ScBi3S6 in R-3, I substituting for S (site 1 of 2), 4.17% I
functional: HSE06
computed widest gap near the Fermi level: 1.935 eV
computed gap between filled and empty levels: 0.000 eV

beta-K2SO4-type Ba₂SiO₄
functional: PBEsol
formation energy: -3.11 eV/atom
observed: formation enthalpy = -544.8 kcal/mol, or -3.375 eV/atom

KLaTi₂O₆ in Amm2
functional: HSE06
computed widest gap near the Fermi level: 3.422 eV
computed gap between filled and empty levels: 3.422 eV

ordered Mg₀.₅Cd₀.₅S₀.₇₅Se₀.₂₅ in Amm2
functional: PBEsol
static dielectric constant: 8.2

Au₃Zn₅Cu₃ in Cm
functional: BLYP
density of states within about 0.4 eV of the Fermi level: 0.254 states/eV per atom

Mg₄RhNi in P4/mmm, (110) facet, film thickness 4.4 Å
functional: TM
work function: 3.80 eV

Pt2Pd7 in P-31m
functional: PBEsol
elastic constant C33: 331.3 GPa
elastic constant C44: 51.03 GPa
Poisson's ratio (Hill average): 0.377
longitudinal speed of sound in a polycrystal: 4.603 km/s
transverse speed of sound in a polycrystal: 2.043 km/s
elastic Debye temperature: 280.7 K

Pb5Se2Te3 in Immm, (100) surface, 4.4 Å film
functional: WC
remark: doubtful: the cells may differ in a second way, such as a distortion that only some of them made, so their differences needn't come from the stated change
computed band gap: 1.13 eV